Simulation summary

Compound, Space group, System, Theory, Remark, Highest zone-center phonon [cm⁻¹]
Sr2CaO3, P-3m1, -, rigid-ion Morse (force field), without LO-TO splitting, 506
cubic Sn3Au, Pm-3m, -, DFT-PBEsol, without LO-TO splitting, 130
orthorhombic sodium zinc orthosilicate (Na2ZnSiO4), C222_1, -, MACE-MPA-0+D3(BJ) (machine-learned potential), without LO-TO splitting, 932
cubic ruthenium monosilicide (RuSi), P2_13, keeping the FeSi lattice, PET-MAD-S 1.6+D3(BJ) (machine-learned potential), without LO-TO splitting, 570